First-principles data

PBEsol run on tetragonal Li4OBr2 (I4/mmm) finished: V/N = 14.7 Å^3/atom